Simulation summary

Within PBE, C54-titanium disilicide (-2% uniaxial deformation along [001]) is found to have a density of states within about 0.2 eV of the Fermi energy of 0.354 states/eV per atom, a strain energy E_s of 7.354 meV atom⁻¹ and a σ (uniaxial, tension positive) of -8.380 GPa.
TaMoS2Se2 [P3m1] (-1.5% biaxial strain in the (0001) plane) was studied in LDA, where its density of states within about 0.2 eV of the Fermi energy equals 0.437 states/eV per atom.
bismuth antimonate (BiSbO4) [P-4m2] (10 GPa) was studied in r2SCAN, where its density of states within about 0.2 eV of the Fermi energy equals 0.058 states/eV per atom.
WP2 [C2/m] (at 6 GPa) was studied in r2SCAN, where its density of states within about 0.2 eV of the Fermi energy equals 0.244 states/eV per atom.